Computed values

1. MgIr2Sn2 in P-3m1: PBEsol elastic constant C33 295.5 GPa, elastic constant C44 54.34 GPa, Poisson's ratio (Hill average) 0.320, longitudinal speed of sound in a polycrystal 4.328 km/s, transverse speed of sound in a polycrystal 2.227 km/s, elastic Debye temperature 280.0 K